First-principles data

* amorphous SiO2 with 4.1 OH per nm², reaction O-H* + WF6 → O-WF5* + HF at a full inhibitor layer of acetic acid (bound by AcOH + OH* → C2H3O2* + H2O; 3.4 per nm²), less one molecule per cell,, 1.45 nm² cell, gas at 10 Pa: transition-state theory on HSE06-D3(BJ)//r2SCAN+rVV10 (remark: not checked against measurements; one patch of a glass that a learned potential made; the slab has a lower form; with estimated vibrations) log10(r_net / s⁻¹) per site at 250 °C, competing reactions neglected -5.1, log10(r_net / s⁻¹) per site at 400 °C, competing reactions neglected -4.0, log10(r_net / s⁻¹) per site at 550 °C, competing reactions neglected -3.2
* bare W(110) surface, reaction [CH2O]* + Hf(MeCp)2Me(OMe) → Me* + [CH2O]Hf(MeCp)2(OMe)* (Hf(MeCp)2Me(OMe) = methoxo(methyl)bis(methylcyclopentadienyl)hafnium) at a full inhibitor layer of trimethoxy(propyl)silane (bound by Si(nPr)(OMe)3 → SiC5H13O2* + CH2O* + ½ H2; 2.0 per nm²), 10 Pa gas pressure, 1.48 nm² cell: transition-state theory on optB88-vdW//r2SCAN+rVV10 (remark: not checked against measurements; from a constrained structure, not a true saddle; the product can fall back, so it assumes a further step that takes 1 s; with estimated vibrations) log10(r_net / s⁻¹) per site at 150 °C, competing reactions neglected -13.9, log10(r_net / s⁻¹) per site at 250 °C, competing reactions neglected -14.0, log10(r_net / s⁻¹) per site at 350 °C, competing reactions neglected -14.5